Computed values

Within r2SCAN, the hcp Ru (11-24)[1-100] symmetrical tilt grain boundary containing Co (substituting for Ru, 3.1 solute atoms per nm²) (remark: the functionals differ on the solute's moment) is found to have a Co impurity moment of 1.64 Bohr magnetons.